Calculated properties

Task: estimate the RPBE//r²SCAN+rVV10 result for the reaction N-H* + SiMe2(NMe2)2 → N-SiMe2(NMe2)* + HNMe2 (first ligand exchange) on β-Si<sub>3</sub>N<sub>4</sub>(0001) with mixed NH<sub>2</sub> (6.0 per nm²) and NH (6.0 per nm²) termination (slab model with a 1.50 nm² lateral cell) (remark: r2SCAN+rVV10 missed its lab check on barriers).
Answer: transition-state energy relative to the adsorbed state 2.28 eV, apparent activation energy (TS relative to the separated reactants) 2.59 eV, reverse barrier from the adsorbed products 2.03 eV and E<sub>a</sub>,overall incl. desorption (largest energy increase from any state to a later one) 2.75 eV